DFT results

Compound, Symmetry, Functional, Remark, Result
LaLiSe3Sr, Imm2, r²SCAN+rVV10, without LO-TO splitting, highest zone-center phonon 181 cm-1
AgPbSF, P4/nmm, r²SCAN+rVV10, -, volume 18.6 Å³/atom